Simulation summary

## GdScO3(001)/cubic CdS(110)
r2SCAN+rVV10 results
work of separation: 1.25 J/m²
shortest distance across: 2.20 Å
interface dipole: -1.14 eV

## P-6m2 TaN(10-10) on P4/mmm TiAl(110)
r2SCAN+rVV10 results
work of separation: 3.40 J/m²
shortest distance across: 1.92 Å
contact potential: 1.35 eV